Computed values

Task: estimate the DFT-LDA result for CdGa2Bi2 (Cmmm, no. 65) (cell parameters taken from CdAl2Bi2).
Answer: D(E) averaged from about 0.2 eV below to about 0.2 eV above E_F 0.497 states/eV per atom

Task: estimate the r2SCAN meta-GGA result for Ge9SnSi2 (Cm, no. 8) (under uniaxial strain of +3% in the [010] direction).
Answer: maximum first-shell bond length around tin 2.611 Å and mean lateral strain ε_lat -0.521 %